Simulation summary

- a shorted capacitor of polar (Pca21) Hf0.5Zr0.5O2 (001) between W(110) electrodes, 8 cation planes thick, ordered alloy, bcc W strained to fit the film, abrupt single-domain model, polarization counted from cubic fluorite, with 1/2 O added and 1/2 H added for each outermost cation at its top interface, polarized toward the top interface: RPBE on r2SCAN+rVV10 geometries (remark: not checked against measurements) electron barrier shift ΔΦ_e at the upper interface (nonstoichiometric minus stoichiometric) -0.24 eV
- w-Al0.67Sc0.33N(0001) capacitor (Al(111) electrodes, shorted, V = 0), 8 cation planes thick, ordered alloy with zigzag chains of the rarer cation, fcc Al strained to fit the film, abrupt single-domain model, with 1/3 H added for each outermost cation at its top interface, polarized toward the top interface: TASK on r2SCAN+rVV10 geometries (remark: not checked against measurements; an electrode reconstructed; an electrode reconstructed in the reference capacitor) electron barrier shift ΔΦ_e at the upper interface (nonstoichiometric minus stoichiometric) -0.23 eV
- ferroelectric o-phase (Pca21) Hf0.5Zr0.5O2 (001) layer between two grounded Mo (110) contacts, 8 cation planes thick, ordered alloy, bcc Mo strained to fit the film, abrupt single-domain model, polarization counted from cubic fluorite, with 1/6 O removed for each outermost cation at its top interface, polarized toward the top interface: LDA on r2SCAN+rVV10 geometries (remark: not checked against measurements) electron barrier shift ΔΦ_e at the upper interface (nonstoichiometric minus stoichiometric) 0.09 eV
- a shorted capacitor of polar (Pca21) Hf0.5Zr0.5O2 (111) between Ru(0001) electrodes, 6 cation planes thick, ordered alloy, hcp Ru strained to fit the film, abrupt single-domain model, polarization counted from cubic fluorite, with 1/4 O added for each outermost cation at its top interface, polarized toward the top interface: TASK on r2SCAN+rVV10 geometries (remark: not checked against measurements) electron barrier shift ΔΦ_e at the upper interface (nonstoichiometric minus stoichiometric) -0.07 eV
- a shorted capacitor of tetragonal (P4mm) PbTiO3 (001) between SrO-ended SrRuO3(001) electrodes, 17 cation planes thick, ending in TiO2, cubic perovskite SrRuO3 strained to fit the film, abrupt single-domain model, with Zr in place of all the outermost cations at its top interface, polarized away from the top interface: TASK on r2SCAN+rVV10 geometries (remark: not checked against measurements; sensitive to spin; carriers spilled into the film in r2SCAN+rVV10, so barriers and fields reflect a pinned band edge, not the interface; sensitive to spin in the reference capacitor; carriers spilled into the film in r2SCAN+rVV10, so barriers and fields reflect a pinned band edge, not the interface in the reference capacitor) electron barrier shift ΔΦ_e at the upper interface (nonstoichiometric minus stoichiometric) -0.52 eV
- tetragonal (P4mm) BaTiO3(001) sandwiched between RuO2-terminated SrRuO3(001) electrodes under short-circuit conditions, 17 cation planes thick, ending in BaO, cubic perovskite SrRuO3 strained to fit the film, abrupt single-domain model, with Ca in place of all the outermost cations at its top interface, polarized away from the top interface: LDA on r2SCAN+rVV10 geometries (remark: not checked against measurements; sensitive to spin; a band edge is near the Fermi level in r2SCAN+rVV10, so carriers may spill into the film; sensitive to spin in the reference capacitor) electron barrier shift ΔΦ_e at the upper interface (nonstoichiometric minus stoichiometric) 0.02 eV
- a shorted capacitor of tetragonal (P4mm) PbTiO3 (001) between Pt(001) electrodes, 17 cation planes thick, ending in PbO, fcc Pt strained to fit the film, single domain, with Ba in place of all the outermost cations at its top interface, polarized away from the top interface: RPBE on r2SCAN+rVV10 geometries (remark: not checked against measurements; an interface reacted) electron barrier shift ΔΦ_e at the upper interface (nonstoichiometric minus stoichiometric) 0.20 eV